Computed values

Sr$_3$PdSi$_2$ [P2$_1$/c] | DFT-r2SCAN | mean Bader charge (Sr): 1.32 e | mean Bader charge (Pd): -1.31 e | mean Bader charge (Si): -1.33 e
YAuO3 [Pbcm] | DFT-r2SCAN | mean Bader charge (Y): 2.29 e | mean Bader charge (Au): 1.13 e | mean Bader charge (O): -1.14 e
Rb$_2$CuAuS$_2$ [C2/m] | r²SCAN+rVV10 | mean Bader charge (Rb): 0.82 e | mean Bader charge (Cu): 0.34 e | mean Bader charge (Au): -0.14 e | mean Bader charge (S): -0.92 e
UTeSe [Pnma] | r²SCAN+rVV10 | mean Bader charge (U): 1.84 e | mean Bader charge (Te): -0.85 e | mean Bader charge (Se): -0.99 e